Computed values

a C dangling bond (backed by three Si) with added F near the interface of SiO2 on 4H-SiC(11-20), 0.9 Å into the 4H-SiC from interface 2 by TASK (remark: one site in one model; a lower structure may be missing; the passivant doesn't stay bonded at the defect; the defect moves or rebonds away from this site; its rebonding leaves an atom further out short of a bond; its depth differs with its charge; the same calculation in HSE06 missed its lab check) -> defect level (-1/-2) above E_V of 4H-SiC 2.42 eV
Sn5Cu6 (space group C2/c, #15), η′-phase structure, axes b < c < a, β = 98°, in shear on (110) along [1-10], other stresses relaxed by RPBE (remark: the same calculation in r2SCAN missed its lab check; earlier instabilities weren't tested) -> ideal shear strength (first maximum of the true stress) 4.13 GPa
one-layer WSe2, etch step O3(g) → O (on 1 Se) + O2 (near the surface, with no covalent bond to it) (O3 breaking its O-O bond), A = 1.51 nm² per surface cell by rev-vdW-DF2//r2SCAN+rVV10 (remark: not checked against measurements; a spin crossing wasn't calculated) -> reaction barrier with respect to the adsorbed reactant 0.67 eV, energy of the transition state relative to the isolated reactants 0.34 eV, maximum energy climb along the reaction path, from any state to a later one 0.67 eV
zinc-blende GaP (space group F-43m), Cd on Ga's site next to O on P's site, charge -1, spin 1/2, about C3v symmetry by HSE06 hybrid DFT (remark: this charge is never the stable one; probably depends on the cell's size) -> sum of Cd atomic spin populations 0.06 electrons, sum of Ga atomic spin populations 0.51 electrons, sum of O atomic spin populations 0.09 electrons, sum of P atomic spin populations 0.34 electrons
amorphous multicomponent oxide with In, Ga and Zn cations in a mole ratio of 1:3:2, O atom (bonded to 3 Ga; 3.86 Å from the defect) at interstitial H (charge -1; as H on metal; nearest metals Zn at 1.6 Å, Ga at 1.9 Å, Ga at 2.7 Å, Zn at 2.7 Å and Zn at 3.6 Å) by LAK on r2SCAN geometries (remark: such values missed their lab check; a learned potential made the glass; usually not the lowest form at this charge) -> electric quadrupole coupling constant C_Q of the O-17 nucleus 5.13 MHz
amorphous ZrSiO4 network, one Ne atom by rev-vdW-DF2 on r2SCAN+rVV10 geometries (remark: not checked against measurements; a learned potential made the glass) -> 5-cell median of the bottleneck energy on the easiest permeation path through the glass, relative to the permeant in vacuum 1.40 eV, median E_a for diffusion (highest transition state on the easiest route through the glass vs. the most stable site, n = 5 cells) 1.35 eV
TaOBrI monolayer, NbOI2 structure type, alternately Br- and I-bridged, dimerized across Br, optimized after seeding polar displacements by r2SCAN meta-GGA (remark: the same calculation in r2SCAN+rVV10 missed its lab check; it has no polar well) -> polar metal displacement d_M along the metal–oxygen chain 0.000 Å
gaseous SnCl2Br, name: bromodichlorotin by binary-encounter-Bethe (BEB) theory on G0W0 levels//ωB97X-D3(BJ) (remark: not checked against measurements) -> electron-impact ionisation rate coefficient for Maxwellian electrons at kT = 2 eV 3.8e-16 m³/s, electron-impact ionisation rate coefficient for Maxwellian electrons at kT = 3 eV 3.4e-15 m³/s, electron-impact ionisation rate coefficient for Maxwellian electrons at kT = 5 eV 2.3e-14 m³/s, electron-impact ionisation rate coefficient for Maxwellian electrons at kT = 10 eV 1.2e-13 m³/s
Ge(100)-(2×1) surface made up of H–Ge–Ge–SH dimers with all SH groups on one side of the row, band of the torsion of SH bonded to Ge (one mode per cell) at the reacting site after the step S-H* + SiMe3(NMe2) → S-SiMe3* + HNMe2, A_cell = 1.3 nm² by r2SCAN+rVV10 (remark: not checked against measurements; the product may have lower forms) -> per-cell infrared absorption intensity for light polarized normal to the surface 1.3 km/mol
bare GaN(10-10), As atom (bonded to 3 H, and to Ga of the surface) of intact adsorbed AsH3, coverage 1.01 per nm² by PBEsol ΔSCF on r2SCAN+rVV10 geometries (remark: its lab check passed, but had no case like this; its calibration, in a metal, may not carry over) -> As 3d5/2 core ionization energy (relative to the vacuum level of the surface with no adsorbate, calibrated using one experimental peak) 48.42 eV
monolayer SnSe2 on a polar monolayer of α-In2Se3-type Ga2Se3, 1×1 on 1×1 cells, the polar layer strained to fit, the polar layer's dipole away from SnSe2, which lies on its sixfold side by r2SCAN+rVV10 (remark: not checked against measurements) -> vacuum-to-vacuum electrostatic potential step (top minus bottom) -1.254 V
ZnTe, germanium-for-tellurium substitution, defect charge -2, concentration 1e20 cm⁻³, carrier-phonon scattering not included by r2SCAN + T-matrix and Boltzmann transport (remark: this method missed its lab check on dopants that give free carriers; the change in the bonds probably reaches beyond the atoms calculated) -> mean phonon-defect scattering rate at 0.5 THz (mass perturbation only) 0.016 ns⁻¹, mean phonon-defect scattering rate at 1 THz (mass perturbation only) 0.33 ns⁻¹, mean phonon-defect scattering rate at 1.5 THz (mass perturbation only) 3.1 ns⁻¹, mean phonon-defect scattering rate at 2 THz (mass perturbation only) 8.4 ns⁻¹
α-cristobalite SiO2(101) bearing 4.9 single silanols per nm² plus 2.5 added HCl per nm², one impact of a neutral 25 eV Ar atom, incident along the normal, aimed at a point 0.1 Å from the highest Si atom, on a line that passes 1.16 Å from H 0.5 Å above the top and 0.81 Å from O 0.1 Å below the top, slab at 0 K by r2SCAN+rVV10 on r2SCAN geometries (remark: not checked against measurements; a longer run might end differently; one trajectory, not a mean) -> permanent energy change of the relaxed substrate and any sputtered or scattered species at rest, referenced to the unbombarded substrate and free projectile 0.68 eV
individual H atom on the (110) surface of Ir by transition-state theory on RPBE with PBEsol's prefactor (remark: the same calculation in r2SCAN+rVV10 missed its lab check on barriers; only a scale, as the barrier is under 3 kT) -> surface-diffusion hop rate per path, lowest-barrier direction, 250 °C 1.2e+12 s⁻¹, surface-diffusion hop rate per path, lowest-barrier direction, 400 °C 2.2e+12 s⁻¹
Nb (space group Im-3m, #229), suspended (110)-oriented film, 3.99 nm in thickness,, thickness of 17 atomic planes by r2SCAN meta-GGA (remark: this method missed its lab check on elements' work functions) -> work function 4.58 eV
the aqueous cleavage of the Ge-Si bond of GeH3-SiH3 (a cluster model of SiGe) by HF2⁻ with NH4⁺, 3 further explicit waters, etchant at 1 mol/L, its parts already together, direct path with no adduct by PBE0-D3(BJ)/SMD//B3LYP-D4 (remark: this method missed its lab check) -> ΔG(separated reactants → reactant complex) at 25 °C 29.4 kJ mol⁻¹, activation free energy with respect to the isolated reactants at 25 °C (Ge–Si scission with Ge–F formation and H transfer) 163.0 kJ mol⁻¹, product-complex free energy at 25 °C, referenced to the free reactants 32.7 kJ mol⁻¹
cubic diamond (C), substitutional lanthanum impurity, charge state q = 0, spin S = 1/2, defect density 1×10²⁰ cm⁻³ by HSE06 (partly with r2SCAN force constants) + T-matrix and Boltzmann transport (remark: the same calculation in r2SCAN missed its lab check; leaves out scattering by the defect's spin or reorientation; rough, as its electronic state depends on the k-points; the force constants are rough) -> average rate of phonon scattering by defects at 4 THz 140 ns⁻¹, average rate of phonon scattering by defects at 6 THz 400 ns⁻¹, average rate of phonon scattering by defects at 8 THz 93 ns⁻¹, average rate of phonon scattering by defects at 12 THz 79 ns⁻¹, average rate of phonon scattering by defects at 16 THz 160 ns⁻¹, average rate of phonon scattering by defects at 24 THz 160 ns⁻¹
Si2CN4 (space group Aea2, #41), copper-for-silicon substitution, μ_i = μ_i(pure element) for every species by r2SCAN with HSE06 band edges (remark: not checked against measurements) -> defect formation energy E^f for a mid-gap Fermi level 6.02 eV, preferred defect charge q with the electron chemical potential at mid-gap -2 e
HCOO/Ru(10-15) precovered with dmbd at a density of 1.2 nm⁻², 1.69 nm² cell, dmbd: 2,3-dimethylbutadiene by r2SCAN+rVV10//rev-vdW-DF2 (remark: the same calculation in rev-vdW-DF2 missed its lab check on clean surfaces; the clean surface's cell may differ in width) -> adsorption energy relative to that on the clean surface (positive = destabilized) -0.01 eV
AlAs, complex formed by a tellurium-for-arsenic substitution and a carbon-for-arsenic substitution, charge 0, Cs symmetry, local vibrational mode: the 8th highest of 13 found about its light atoms, mostly of atoms other than the defect's C, in a phonon gap by r2SCAN meta-GGA (remark: its lab check passed, but had no case like this; further local modes may be missing) -> mode frequency (harmonic) 309 cm⁻¹
amorphous InGaZnO4 of low density (5.24 g/cm³), Ga atom (bonded to 4 O; 3.53 Å from the defect) at an O vacancy with one H 2.4 Å away (charge -1; as H on metal; the missing O was bonded to 1 Ga and 2 Zn; the metals nearest to the vacant site are Zn at 1.5 Å, Ga at 1.6 Å, Zn at 1.6 Å, Zn at 3.5 Å and Ga at 3.6 Å) by HSE06 on r2SCAN geometries (remark: such values missed their lab check; a learned potential made the glass; metals trap two of the electrons, and in HSE06 such forms are almost never as stable as charge +1) -> ⁷¹Ga quadrupole coupling constant (C_Q) 15.7 MHz
ZrHfO4 (space group Pc, #7), sulfur-for-oxygen substitution, polar orthorhombic phase, Hf and Zr in alternate (001) planes, charge +3, spin 1/2, on the O site with 2 Hf and 1 Zr at a mean 2.11 Å, about C1 symmetry, nucleus: Hf with 6 O at 1.97 to 2.31 Å and 1 S at 2.51 Å, 2.51 Å from the atom with the most spin by DD-PBE0 on HSE06 geometries (remark: this charge is never the stable one) -> Voronoi spin population of the atom 0.090 electrons
MoS2, recoiling Mo atom, 2H polytype, bonded to 6 S, 150-atom cell at 0 K, at r2SCAN+rVV10's lattice, kicked along [-1 0.73 0.27 -0.02], 55° from pointing at a bonded neighbour, on a line that passes 0.8 Å from the Mo atom 3.1 Å ahead by r2SCAN molecular dynamics (remark: not checked against measurements) -> E_d (any lasting lattice damage) 41.0 eV, minimum recoil energy to create a vacancy–interstitial pair of either the recoiling atom or another atom 41.0 eV
Co (space group P63/mmc, #194), Sb substituting for Co at the basal ⟨a⟩ edge dislocation, b = 1/3⟨11-20⟩, ξ ∥ ⟨1-100⟩, gliding on (0001), periodic images of the defect 8.7 Å apart along the line by RPBE -> shortest interatomic distance to Sb in the bulk crystal 2.60 Å, Löwdin charge of Sb in the bulk -0.31 e, local magnetic moment of Sb in the bulk host (Hirshfeld partitioning) 0.09 μ_B
(100) surface of HfF4 with one extra HfF4 unit, reaction Hf* + 4 F* + 2 Ga(NMe2)3(g) → HfF2(NMe2)2(g) + 2 GaF(NMe2)2(g) at the added Hf atom (originally bonded to 6 F), A = 1.52 nm² per surface cell by r2SCAN+rVV10 (remark: this method missed its lab check on which materials etch) -> overall reaction energy per removed atom 2.90 eV
one He atom on free-standing graphene with a trivacancy, in the physisorbed state by RPBE-D3(0) on r2SCAN+rVV10 geometries -> total spin magnetic moment 1 μ_B
amorphous In-Ga-Zn oxide (In:Ga:Zn = 5:1:6), O atom (bonded to 1 In, 1 Ga and 1 Zn; 3.77 Å from the defect) at an O vacancy holding one H (charge -1; as H on metal; the missing O was bonded to 2 In and 2 Zn; nearest metals Zn at 2.0 Å, In at 2.0 Å, Zn at 2.2 Å, In at 2.4 Å and Zn at 3.1 Å) by LAK on r2SCAN geometries (remark: such values missed their lab check; a learned potential made the glass; it may ionize in a larger cell; metals trap two of the electrons, and in HSE06 such forms are almost never as stable as charge +1) -> electric quadrupole coupling constant C_Q of the O-17 nucleus 4.59 MHz
vapor-phase conversion of SnCl2 and BBr3 into SnBrCl and BBr2Cl by exchange of ligands by ωB97X-D3(BJ) -> Sn–Br internuclear separation for the new bond in the first-listed product 2.49 Å, first-product Mayer bond order for the newly created Sn–Br bond 1.04, Hirshfeld stockholder charge on the first product's tin atom 0.46 e, B-Cl distance (new bond, second product) 1.73 Å, second-product Mayer bond order for the newly created B–Cl bond 1.36, Hirshfeld atomic charge of B in the second reaction product 0.11 e
an intermediate of the gas-phase ligand exchange Rh(MeCp)(chd) + Al(CH3)3 → Rh(CH3)(chd) + Al(MeCp)(CH3)2, singlet, with both the old and the new bonds; chd: 1,3-cyclohexadiene by ωB97M-V//ωB97X-D3(BJ) (remark: not checked against measurements) -> enthalpy minus the summed enthalpies of the isolated reactants, all at 298 K 29.4 kJ mol⁻¹
tetragonal SrTiO3 (space group I4/mcm), Mo on Ti's site, charge +1, spin 1/2, about C1 symmetry, nucleus: Mo with 6 O at 1.86 to 2.02 Å, part of the defect and with the most spin by PBEsol on HSE06 geometries (remark: transition-metal guests' couplings missed their lab check; some of the distortion may be the host's own; the orbital term is left out, and may be large) -> a_iso for molybdenum-95 44.5 MHz, anisotropic ⁹⁵Mo hyperfine constant b (A∥ = a + 2b) 21.3 MHz
hydroxylated monoclinic ZrO2 (-111) facet with 4.5 μ-OH groups per nm², surface Zr atom (bonded to 6 O, and to N of the adsorbate; 1.5 Å below the adsorbate-free surface's top heavy atom; one of 2 alike) beside intact adsorbed HfCp(NMe2)3, adsorbed at an areal density of 0.75/nm² by r2SCAN ΔSCF on r2SCAN+rVV10 geometries (remark: its lab check passed, but had no case like this; partly dissociated, with a bond stretched by over 18%; its calibration, in a metal, may not carry over; at best metastable, as a reacted form is lower; a bond of the surface opens; less sure, as electrons probably drifted into a level that the hole pulls down; less sure for a transition metal in a compound) -> Zr 3d5/2 core ionization energy (relative to the vacuum level of the surface with no adsorbate, calibrated using one experimental peak) 186.06 eV
Ru substituting for Ti at the coincidence interface of C54 TiSi2(001) with Ti-terminated TiN(111), 1.38 nm² per solute atom, 7:19 coincidence of surface unit cells, 4.2° in-plane rotation, strain in TiN of -3.1% and -3.6%, a-axis shortest and c-axis longest by r2SCAN meta-GGA (remark: not checked against measurements; an idealized interface, with no sites tried inside the TiN; may not be fully relaxed; the host has moments that may be an artifact; the interface was relaxed in a higher electronic state; the conductor would break within itself first) -> fracture-surface segregation energy of a substitutional solute relative to bulk TiSi2, solute on the TiSi2 side (negative if bound) -1.03 eV